{"formula": "amorphous gallium zinc oxide with an atomic Ga:Zn ratio of 5:1", "case": "O atom (bonded to 3 Ga; 3.18 Å from the defect) at interstitial H (charge -1; as a hydroxyl; nearest metals Ga at 2.4 Å, Ga at 2.5 Å, Ga at 2.8 Å, Ga at 3.0 Å and Ga at 3.2 Å)", "xc": "LAK on r2SCAN geometries", "remark": "such values missed their lab check; a learned potential made the glass; metals trap two of the electrons; includes a lasting rearrangement of the glass", "¹⁷O NMR quadrupolar coupling parameter C_Q [MHz]": 5.25}
{"formula": "MeOH adsorbed on bare diamond(100), with symmetric dimers (2×1)", "case": "undissociated, 0.99 molecules/nm²", "xc": "ωB97M-V//r2SCAN+rVV10", "remark": "the same calculation in r2SCAN+rVV10 missed its lab check; at best metastable, as a reacted form is lower in r2SCAN+rVV10", "adsorption energy, negative when adsorption is favourable [eV]": -0.40}
{"formula": "amorphous In-Ga-Zn-O (In:Ga:Zn = 3:2:1)", "case": "O atom (bonded to 3 In and 1 Zn at 2.09 to 2.32 Å), sample 4, generated by quenching, no defect introduced", "xc": "r2SCAN meta-GGA", "remark": "such values missed their lab check; a learned potential made the glass; the sign means little, as η is near 1", "¹⁷O NMR quadrupolar coupling parameter C_Q [MHz]": 3.09, "quadrupole asymmetry parameter η": 0.96}
{"formula": "an N dangling bond (backed by three Ga) with added H near the interface of Si3N4 on the polar faces of GaN", "case": "1.1 Å into the GaN from interface 2, the N face, (000-1), of GaN against Si3N4", "xc": "HSE06 hybrid DFT", "remark": "one site in one model; a lower structure may be missing; not checked against measurements", "detachment energy of hydrogen as a free atom, with the charge state staying at 0 [eV]": 4.89, "H BE w.r.t. isolated atom (Fermi level at GaN VB maximum, positive = bound) [eV]": 4.89, "BE w.r.t. free H atom (positive = bound, midgap EF in GaN) [eV]": 4.70, "E_bind(H) (isolated-atom reference, exothermic positive, EF = E_CBM of GaN) [eV]": 3.09}
{"formula": "sapphire (aluminum(III) oxide)", "case": "Si incorporated on the Al sublattice complexed with interstitial O (Si_Al–O_i), charge -3, atom: Si with 4 O at 1.72 to 1.89 Å, part of the defect", "xc": "PBEsol ΔSCF on r2SCAN geometries", "remark": "such values missed their lab check; the frozen core may make Si's shifts 10 to 20% too large", "Si 2p binding energy minus that of silicon substituting for aluminum in charge state +1 [eV]": -4.24}
{"formula": "β-Si3N4(0001) with 6.0 NH2 and 6.0 NH per nm²", "case": "band of the symmetric N-H stretch of NH2 bonded to Hf (the lower in wavenumber of 2 such; one mode per cell) at the reacting site after the step N-H* + N-Hf(NH2)3* → (N)2Hf(NH2)2* + NH3 (earlier: HfCl4 binds at N-H and loses Cl as HCl, then NH3 replaces the grafted group's Cl with NH2, releasing HCl (three times)), 1.5 nm² cell", "xc": "rev-vdW-DF2", "remark": "not checked against measurements; the product may have lower forms", "IIR per cell (E ⊥ surface) [km/mol]": 0.2}
{"formula": "cyclo[CCH2CH2CHCHCH2CH2CH] adsorbed on Rh(211) precovered with 15.0 O per nm²", "case": "1.07 nm² cell", "xc": "rev-vdW-DF2", "remark": "the surface itself rearranges; the search may have missed a lower arrangement of the layer", "shortest C-Rh distance (adsorbate C, surface Rh) [Å]": 2.04, "r_max(C–C), adsorbate-internal bonds [Å]": 1.56}
{"formula": "perovskite SrTiO3 with 4 Ba for Sr and 4 Zr for Ti in 8 formula units", "case": "one quasi-random cell, stress-free, space group P1, pseudocubic axes a ≤ b ≤ c", "xc": "DFT (PBEsol)", "remark": "the same calculation in r2SCAN+rVV10 missed its lab check; the cell is polar, so this may be a frozen ferroelectric's response; omits the quantum motion that keeps real SrTiO3 non-polar", "frequency of the a-polarised soft phonon [cm⁻¹]": 58, "frequency of the b-polarised soft phonon [cm⁻¹]": 108, "soft phonon frequency for polarization along c [cm⁻¹]": 67, "fractional soft-mode contribution to ε_ion along a": 0.23, "soft-mode fraction of the ionic dielectric tensor component ε_ion,bb": 0.15, "relative contribution of the soft mode to the lattice dielectric constant along c": 0.11}
{"formula": "bare GaN(10-10)", "case": "ordered monolayer of the phosphonic acid C6H6F9O3P (R-PO(OH)2 → RPO3H* + H*, R = 1H,1H,2H,2H-perfluorohexyl, H* on a surface anion), 2.03 molecules per nm², 1 per cell", "xc": "BEEF-vdW on rev-vdW-DF2 geometries", "remark": "this kind of calculation missed its lab check; such changes were mostly too negative; protons moved, so the layer isn't quite the equation's product", "work function change upon coating (vacuum level shift, no band bending) [eV]": 1.21}
{"formula": "freestanding 1T-SnSe2 monolayer with one Pt adatom", "xc": "rev-vdW-DF2", "lowest-energy charge state for a mid-gap Fermi level [e]": 0.00}
{"formula": "hydroxylated anatase TiO2 (001) facet with 4.7 singly coordinated OH groups per nm²", "case": "C atom (bonded to N and 2 C; C-N 1.35 Å, C-C 1.40 to 1.41 Å) of intact adsorbed benzotriazole, adsorbed at a surface density of 0.78 × 10¹⁴ per cm²", "xc": "HSE06 ΔSCF on r2SCAN+rVV10 geometries", "remark": "not checked against measurements; the real surface's full reconstruction is left out", "core-level C 1s binding-energy shift (relative to C bonded to N and 2 C in gaseous benzotriazole, 1.36, 1.39 and 1.41 Å from its heavy neighbours) [eV]": -0.03}
{"formula": "monoclinic ZrO2", "sg": "P21/c", "case": "Ca on Zr's site next to Si on Zr's site, charge -2", "xc": "r2SCAN meta-GGA", "Bader charge on a single O atom at 1.3 Å from the defect centre [e]": -1.49, "Bader charge on a single O atom at 1.4 Å from the defect centre [e]": -1.49, "Bader charge on a single O atom at 2.4 Å from the defect centre [e]": -1.50, "Bader charge on a single O atom at 2.6 Å from the defect centre [e]": -1.35, "Bader charge on a single O atom at 2.7 Å from the defect centre [e]": -1.30, "partial charge q from Bader analysis of one O atom 3.0 Å away from the defect center, the lower in signed value of 2 types there [e]": -1.52}